First-principles data

## InBP2 (P-4m2), substitutional Zn on the In site, 1 out of 8
PET-OMat-S (machine-learned potential) results
substitution energy: -0.80 eV

## KO4Br (I41/a), substitutional Rb on the K site, 1 out of 4
PET-OMat-S (machine-learned potential) results
substitution energy: -0.01 eV

## LaB4C2 (Amm2), substitutional S on the C site, 1 out of 8
DFT (PBEsol) results
remark: doubtful: it includes the strain energy of another functional's geometry
substitution energy: -0.11 eV

## θ-CuGa2, substitutional Si on the Ga site, 1 out of 16
DFT (PBEsol) results
substitution energy: 0.41 eV

## ordered SnW0.5Mo0.5S4 (Pmm2), substitutional Sb on the Sn site (site 1 of 2), 1 out of 4
r²SCAN+SOC results
remark: doubtful: it includes the strain energy of another functional's geometry
substitution energy: 0.31 eV

## ordered MoS1.5Se0.5 (P3m1), substitutional P on the S site (site 1 of 3), 1 out of 12
PBE+D3(BJ) results
substitution energy: 1.63 eV

## Ga4Al3BN4As4 (P3m1), substitutional Se on the As site (next to 3 Al and 1 Ga), 1 out of 8
revPBE results
remark: doubtful: it includes the strain energy of another functional's geometry
substitution energy: -0.76 eV

## Ti2Ag (I4/mmm), Au substituting for Ag, 1 in 9
DFT (PBEsol) results
remark: doubtful: it includes the strain energy of another functional's geometry
substitution energy: -0.90 eV

## CuPt-ordered In0.5Ga0.5As (R3m), substitutional Sn on the Ga site, 1 out of 7
DFT (PBE) results
remark: doubtful: it includes the strain energy of another functional's geometry
substitution energy: 0.85 eV

## Te5Se (C2), Cl substituting for Se, 1 in 6
DFT (PBEsol) results
remark: doubtful
substitution energy: -0.24 eV

## Y2BNBr2, substitutional C on the N site in a sheet, 1 out of 4
DFT (PBE) results
substitution energy: 1.57 eV

## HfTaB2 (P4/mmm), substitutional Cl on the B site (next to 4 Hf and 2 Ta), 1 out of 16
TPSS results
remark: doubtful: it includes the strain energy of another functional's geometry
substitution energy: -0.60 eV